1. Au₂Cs₆IBr₃ (space group C2, #5): r2SCAN+D4 mean electronic relative permittivity 2.813, long-wavelength refractive index (mean over directions) 1.677
2. Nd2PtPdP2 (space group P-6m2), on the lattice of La2PtPdP2: r²SCAN net magnetic moment 1.1 μB/atom
3. Ga₃InTe₂Se₂ (space group R3m, #160), -0.5% biaxial strain parallel to (0001): r2SCAN+D4 energy relative to the unstrained cell 0.429 meV/atom, mean in-plane stress, positive in tension -0.485 GPa
4. Sn₂PtCdO₆ (space group Cmmm, #65), at a pressure of 3 GPa: r2SCAN+rVV10 density of states within about 0.2 eV of the Fermi level 0.060 states/eV per atom
5. ZnSn₂PbSeS₃ (space group Cm, #8): r²SCAN mean distance from S to its nearest neighbour 2.406 Å, mean distance from Se to its nearest neighbour 2.515 Å
6. AlScN₂ (space group P3m1, #156), -0.8% biaxial strain parallel to (0001): r²SCAN computed band gap 3.4 eV
7. Na₂RbP (space group Pmmn, #59), cell parameters taken from CsNa₂P: TASK computed smallest direct gap 1.828 eV
8. AlSrNaH₆ (space group F4̄3m, #216): r2SCAN+D4 lowest optical phonon at the zone centre (negative if imaginary) 128.7 cm⁻¹, mean electronic relative permittivity 3.590, long-wavelength refractive index (mean over directions) 1.895, birefringence (extraordinary less ordinary index) 0.000